Calculated properties

Task: estimate the DFT-r2SCAN result for Fe at an interstitial site (Fe_i) in rhombohedral Pb2ZrTiO6 [No. 160] (remark: a lower state may be missing).
Answer: on-site magnetic moment of Fe in the +3 charge state, integrated over the PAW sphere 2.66 μ_B and on-site magnetic moment of Fe in the 0 charge state, integrated over the PAW sphere 2.54 μ_B